Task: estimate the r²SCAN with semicore states result for an In atom (bonded to 6 O at 2.13 to 2.55 Å) in InGaZnO4 in a low-density amorphous state at 5.53 g/cm³ (quenched, defect-free, sample ID 1) (remark: such values missed their lab check, which had only other elements; a learned potential made the glass; the sign means little, as η is near 1).
Answer: ¹¹⁵In quadrupolar coupling constant C_Q 177 MHz

Task: estimate the LAK on r²SCAN geometries result for an In atom (bonded to 5 O; 3.39 Å from the defect) at interstitial H (charge +1; as a hydroxyl; nearest metals In at 2.5 Å, In at 2.7 Å, Ga at 2.7 Å, In at 2.8 Å and In at 2.9 Å) in amorphous phase of In-Ga-Zn-O with 10:1:1 cation stoichiometry (remark: such values missed their lab check, which had only other elements; a learned potential made the glass; includes a lasting rearrangement of the glass).
Answer: ¹¹⁵In quadrupolar coupling constant C_Q 185 MHz

Q: What does r²SCAN give for an In atom (bonded to 6 O at 2.11 to 2.52 Å) in amorphous In2O3 (defect-free, quenched sample 4) (remark: such values missed their lab check, which had only other elements; a learned potential made the glass)?
A: The ¹¹⁵In quadrupolar coupling constant C_Q is -185 MHz and the asymmetry ηQ of the quadrupole coupling tensor is 0.57.

Task: estimate the HSE06 on r²SCAN geometries result for an In atom (with a share of the trapped electrons; neighbours O at 2.23, 2.23, 2.23 and 2.25 Å; nearest metal Zn at 2.68 Å; 2.15 Å from the defect) at an O vacancy holding one H (charge -1; as H on metal; the missing O was bonded to 2 In and 2 Zn; nearest metals Zn at 1.5 Å, In at 2.1 Å, In at 2.2 Å, Zn at 2.4 Å and In at 3.4 Å) in amorphous phase of In-Ga-Zn-O with 2:1:1 cation stoichiometry (remark: such values missed their lab check, which had only other elements; a learned potential made the glass; it may ionize in a larger cell; metals trap two of the electrons, and in HSE06 such forms are almost never as stable as charge +1).
Answer: ¹¹⁵In quadrupolar coupling constant C_Q 342 MHz and asymmetry ηQ of the quadrupole coupling tensor 0.74

Task: estimate the LAK on r²SCAN geometries result for an In atom (bonded to 5 O at 2.08 to 2.28 Å) in amorphous phase of In-Ga-Zn-O with 2:2:1 cation stoichiometry (quenched, defect-free, sample ID 2) (remark: such values missed their lab check, which had only other elements; a learned potential made the glass).
Answer: ¹¹⁵In quadrupolar coupling constant C_Q -187 MHz

Task: estimate the LAK on r²SCAN geometries result for an In atom (bonded to 6 O; 2.93 Å from the defect) at interstitial H (charge -1; as a hydroxyl; nearest metals In at 2.7 Å, In at 2.7 Å, In at 2.7 Å, In at 2.8 Å and In at 2.9 Å) in In-Ga-O in the amorphous phase (In:Ga at. ratio 3:1) (remark: such values missed their lab check, which had only other elements; a learned potential made the glass; it may ionize in a larger cell; metals trap two of the electrons, and in HSE06 such forms are almost never as stable as charge +1).
Answer: ¹¹⁵In quadrupolar coupling constant C_Q -203 MHz

Task: estimate the HSE06 on r²SCAN geometries result for an In atom (bonded to 6 O; 2.57 Å from the defect) at an O vacancy (charge +2; the missing O was bonded to 3 In and 1 Zn; nearest metals Zn at 1.7 Å, In at 2.6 Å, In at 2.7 Å, In at 2.8 Å and Zn at 3.2 Å) in In-Zn-O in the amorphous phase (In:Zn at. ratio 1:3) (remark: such values missed their lab check, which had only other elements; a learned potential made the glass; includes a lasting rearrangement of the glass).
Answer: ¹¹⁵In quadrupolar coupling constant C_Q 223 MHz

Task: estimate the r²SCAN with semicore states result for an In atom (bonded to 6 O at 1.99 to 2.54 Å) in amorphous In-Ga-Zn oxide (In:Ga:Zn = 3:1:2) (defect-free, quenched sample 7) (remark: such values missed their lab check, which had only other elements; a learned potential made the glass).
Answer: ¹¹⁵In quadrupolar coupling constant C_Q -448 MHz

Task: estimate the r²SCAN result for an In atom (bonded to 6 O at 2.07 to 2.27 Å) in In-Zn-O in the amorphous phase (In:Zn at. ratio 2:1) (quenched, defect-free, sample ID 2) (remark: such values missed their lab check, which had only other elements; a learned potential made the glass).
Answer: ¹¹⁵In quadrupolar coupling constant C_Q -171 MHz and asymmetry ηQ of the quadrupole coupling tensor 0.72

Task: estimate the HSE06 on r²SCAN geometries result for an In atom (bonded to 6 O; to 5 O without the defect; 2.23 Å from the defect) at an O vacancy (charge +2; the missing O was bonded to 2 In and 2 Zn; nearest metals Zn at 1.9 Å, In at 2.2 Å, In at 2.3 Å, Zn at 2.6 Å and Ga at 3.2 Å) in amorphous phase of In-Ga-Zn-O with 5:1:6 cation stoichiometry (remark: such values missed their lab check, which had only other elements; a learned potential made the glass).
Answer: ¹¹⁵In quadrupolar coupling constant C_Q 333 MHz

Q: What does LAK on r²SCAN geometries give for an In atom (neighbours O at 2.13, 2.17, 2.21, 2.22, 2.23 and 2.25 Å; nearest metal Zn at 3.07 Å; 2.38 Å from the defect) at interstitial H (charge +1; as a hydroxyl; nearest metals In at 2.4 Å, In at 2.6 Å, In at 2.7 Å, Zn at 2.7 Å and In at 3.1 Å) in amorphous phase of In-Ga-Zn-O with 4:1:1 cation stoichiometry (remark: such values missed their lab check, which had only other elements; a learned potential made the glass)?
A: The ¹¹⁵In quadrupolar coupling constant C_Q is 190 MHz and the asymmetry ηQ of the quadrupole coupling tensor is 0.66.

Q: What does HSE06 on r²SCAN geometries give for an In atom (bonded to 6 O; 3.41 Å from the defect) at an O vacancy holding one H (charge -1; as H on metal; the missing O was bonded to 3 In and 1 Zn; nearest metals In at 1.7 Å, Zn at 2.1 Å, In at 2.5 Å, In at 2.6 Å and In at 3.4 Å) in amorphous phase of In-Ga-Zn-O with 5:1:3 cation stoichiometry (remark: such values missed their lab check, which had only other elements; a learned potential made the glass; it may ionize in a larger cell; metals trap two of the electrons, and in HSE06 such forms are almost never as stable as charge +1)?
A: The ¹¹⁵In quadrupolar coupling constant C_Q is -290 MHz.

Task: estimate the r²SCAN result for an In atom (bonded to 6 O; 2.65 Å from the defect) at an O vacancy holding one H (charge +1; as H on metal; the missing O was bonded to 1 In and 2 Ga; nearest metals Ga at 2.1 Å, Ga at 2.4 Å, In at 2.7 Å, Zn at 3.2 Å and Zn at 3.2 Å) in amorphous phase of In-Ga-Zn-O with 2:1:2 cation stoichiometry (remark: such values missed their lab check, which had only other elements; a learned potential made the glass).
Answer: ¹¹⁵In quadrupolar coupling constant C_Q -262 MHz and asymmetry ηQ of the quadrupole coupling tensor 0.59